Calculated properties

## NbPtAl in P6$_3$/mmc
r2SCAN results
nearest neighbours (Pt–Al): 2.59 Å
nearest neighbours (Nb–Nb): 2.73 Å

## K$_2$NaDyF$_6$ in I4/m
HSE06 results
remark: 4f levels left out
calculated least direct gap: 8.85 eV

## AuRuTe$_4$ in P2/m
r2SCAN+rVV10 results
calculated band gap with spin-orbit coupling: 0.00 eV

## Ba$_3$Ag$_9$Al$_2$ in Immm
r2SCAN results
reflectance (450 nm): 57 %
reflectance (550 nm): 61 %
reflectance (633 nm): 63 %
reflectance (650 nm): 64 %